Simulation summary

According to PBE0@PBE, antifluorite Na$_{2}$Te (-2.4% (001) biaxial strain) has a calculated energy gap of 3.58 eV.